1. Ga₁₂RhLa₂ (P4/nbm): r2SCAN 5d-projected local density of states at the Fermi level per eV per lanthanum atom 0.24, 4f-projected local density of states at the Fermi level per eV per lanthanum atom 0.075, 4d-projected local density of states at the Fermi level per eV per rhodium atom 0.17, 4s-projected local density of states at the Fermi level per eV per gallium atom 0.027, 4p-projected local density of states at the Fermi level per eV per gallium atom 0.13
2. AgLa₄C (C2/c): r2SCAN real dielectric function ε1(633 nm) -3.3, imaginary part of the dielectric function at 633 nm 14
3. GdRhO3 (Pnma): r²SCAN shifted to the HSE06 gap n∞ 2.64, electronic contribution to the dielectric constant 6.96, refractive index at 589 nm 2.87, long-wavelength birefringence 0.129, refractive-index anisotropy at 589 nm 0.188, direct absorption edge (α = 1 μm⁻¹) 2.72 eV
4. Fe2VSi (Fm-3m): r2SCAN bare intraband plasma frequency ħω_p 3.83 eV, lowest bulk plasmon energy 21.76 eV, solar absorptance of an opaque sample 44 %, visible light transmission (VLT) through a 10 nm film 13 %, mean imaginary part of the interband dielectric function from 800 to 2500 nm 21
5. Bi₂PdCs₂ (Cmcm): r²SCAN+rVV10 calculated band gap 0.8 eV
6. CrAlZnO₄ (Imma): r²SCAN+U shifted to the HSE06 gap direct absorption edge (α = 1 μm⁻¹) 5.48 eV, calculated excess of the optical onset over the energy gap 0.42 eV, direct absorption edge (α = 10 μm⁻¹) 5.70 eV, linear absorption coefficient (direct transitions, 589 nm) 0.00 per μm, ideal solar cell efficiency for a 0.5 μm thick absorber with direct absorption only 0.0 %
7. Al₂Eu₂CaGe₄ (C2/m): r2SCAN atomic volume 23 Å³ per atom
8. K3Ca2PaTe6 (C2/m): r²SCAN+rVV10 splitting of the top two valence bands 0.00 eV